Calculated properties

a tetragonal CoPt(001)/cubic CdS(100) junction was studied in r2SCAN+rVV10, where its shortest nearest-neighbour distance across the interface equals 2.28 Å and its dipole-induced potential shift at the interface equals -1.87 eV.
Within r2SCAN+rVV10 with HSE06 band edges, rhombohedral InSe(0001) on top of B3 BeTe(111)A, lattice match 2 is found to have a valence band offset of InSe with respect to BeTe of -1.35 eV and a conduction band offset of InSe with respect to BeTe of -2.61 eV.
a body-centered cubic Na(110)/hexagonal Mg(101̄1) junction was studied in r2SCAN+rVV10, where its work of separation (WoS) equals 0.813 J m-2, its shortest nearest-neighbour distance across the interface equals 3.21 Å and its Φ(Na) − Φ(Mg) equals -0.928 eV.
Within HSE06 with spin-orbit coupling where it matters, over all directions, AlGeSe in #166 is found to have an average electron effective mass of 0.54 m_0.